Simulation summary

ωB97M-V//ωB97X-D3(BJ) predicts that gaseous GaCl(NMe2) (name: chloro(dimethylamido)gallium) (remark: not checked against measurements; the ion is at best metastable) has an adiabatic ionization energy (AIE) of 7.21 eV.